Calculated properties

r²SCAN run on amorphous form of InGaZnO4, In atom (bonded to 6 O; 3.64 Å from the defect) at an O vacancy (charge 0; the missing O was bonded to 1 In, 1 Ga and 1 Zn; nearest metals Ga at 1.7 Å, Zn at 1.8 Å, In at 2.4 Å, Zn at 3.2 Å and In at 3.4 Å) (remark: not checked against measurements; a learned potential made the glass; with the core hole its sign may differ) finished: initial-state In 1s core-level shift (CLS) from the mean In binding energy in the defect-free film = -0.40 eV, initial-state indium 1s core-electron binding energy minus that of the same atom without the defect = -0.14 eV